Compound, Theory, Remark, Result
70.1SiO2–19.5Na2O–10.4B2O3 glass (mol%), r²SCAN+rVV10, a learned potential made the glass, harmonic heat capacity (100 K) 0.343 J/(g K); harmonic heat capacity (150 K) 0.501 J/(g K); harmonic heat capacity (200 K) 0.627 J/(g K); harmonic heat capacity (250 K) 0.730 J/(g K); harmonic heat capacity (300 K) 0.817 J/(g K); harmonic heat capacity (400 K) 0.949 J/(g K)
Si0.62Al0.38O1.551N0.172 glass, r²SCAN+rVV10, a learned potential made the glass; this method failed its lab check; its conductivities tend to be low, Allen-Feldman thermal conductivity (600 K) 1.31 W/(m K)
amorphous Ta78Ni22, r2SCAN, a learned potential made the glass; some cells are partly ordered; this method failed its lab check, total thermal conductivity (100 K) 2.06 W/(m K); total thermal conductivity (150 K) 2.91 W/(m K); total thermal conductivity (200 K) 3.74 W/(m K); total thermal conductivity (250 K) 4.55 W/(m K); total thermal conductivity (400 K) 7.00 W/(m K); total thermal conductivity (500 K) 8.66 W/(m K)
55Nb2O5–45TeO2 glass (mol%), r²SCAN+rVV10, a learned potential made the glass; this method failed its lab check; its conductivities tend to be low, Allen-Feldman thermal conductivity (100 K) 0.345 W/(m K); Allen-Feldman thermal conductivity (150 K) 0.467 W/(m K); Allen-Feldman thermal conductivity (200 K) 0.552 W/(m K); Allen-Feldman thermal conductivity (250 K) 0.613 W/(m K); Allen-Feldman thermal conductivity (400 K) 0.717 W/(m K); Allen-Feldman thermal conductivity (500 K) 0.751 W/(m K)